{"formula": "Cu replacing Co at the coincident-site interface formed by Si-terminated CoSi2(111) and Ru(0001)", "case": "replacing the most compressed Co, coverage one solute atom per 0.86 nm², 7:13 matching of surface cells, rotation 5.2°, Ru strain 2% and 2%", "xc": "r2SCAN meta-GGA", "remark": "not checked against measurements; an idealized interface, with no sites tried inside the Ru", "E_seg vs. substitutional solute in bulk CoSi2 (E_seg < 0: segregation favored) [eV]": 0.08}
{"formula": "S substituting for Co at the coincidence interface of Si-terminated CoSi2(111) with N-terminated wurtzite AlN(000-1)", "case": "one impurity atom per 1.10 nm², near-coincidence match of 9:13 surface cells, in-plane rotation 13.9°, misfit accommodated by straining AlN 0.7% and 0.7%", "xc": "RPBE", "remark": "not checked against measurements; an idealized interface, with no sites tried inside the AlN; the solute relaxes over 1 Å off that site", "energy of the solute at its most stable segregation site minus that on a substitutional site in bulk CoSi2 [eV]": -0.73}